| Formula | System | Method | Remark | Result |
|---|---|---|---|---|
| amorphous In-Zn mixed oxide with a molar In-to-Zn ratio of 2:1 | In atom (bonded to 5 O; 3.95 Å from the defect) at interstitial H (charge -1; as H on metal; nearest metals Zn at 1.7 Å, In at 2.1 Å, In at 2.2 Å, In at 3.0 Å and In at 3.0 Å) | r²SCAN | such values missed their lab check, which had only other elements; a learned potential made the glass; usually not the lowest form at this charge; the sign means little, as η is near 1 | ¹¹⁵In C_Q -235 MHz; quadrupolar asymmetry 0.93 |
| amorphous In2O3 | In atom (bonded to 5 O; 2.83 Å from the defect) at an O vacancy (charge +2; the missing O was bonded to 3 In; nearest metals In at 2.1 Å, In at 2.2 Å, In at 2.4 Å, In at 2.8 Å and In at 3.3 Å) | LAK on r²SCAN geometries | such values missed their lab check, which had only other elements; a learned potential made the glass | ¹¹⁵In C_Q -164 MHz |
| amorphous In-Ga oxide (In:Ga = 2:1) | In atom (bonded to 5 O and 1 H; to 6 O without the defect; 2.05 Å from the defect) at interstitial H (charge -1; as H on metal; nearest metals In at 1.8 Å, In at 2.0 Å, In at 2.1 Å, Ga at 3.2 Å and In at 3.5 Å) | LAK on r²SCAN geometries | such values missed their lab check, which had only other elements; a learned potential made the glass; usually not the lowest form at this charge | ¹¹⁵In C_Q 315 MHz |
| amorphous In-Zn mixed oxide with a molar In-to-Zn ratio of 1:1 | In atom (with a share of the trapped electrons; neighbours O at 2.07, 2.15, 2.31 and 2.58 Å; nearest metal In at 2.67 Å; 2.65 Å from the defect) at interstitial H (charge -1; as a hydroxyl; nearest metals In at 2.6 Å, Zn at 2.6 Å, In at 2.6 Å, In at 2.9 Å and Zn at 2.9 Å) | HSE06 on r²SCAN geometries | such values missed their lab check, which had only other elements; a learned potential made the glass; metals trap two of the electrons, and in HSE06 such forms are almost never as stable as charge +1; includes a lasting rearrangement of the glass | ¹¹⁵In C_Q -387 MHz; quadrupolar asymmetry 0.81 |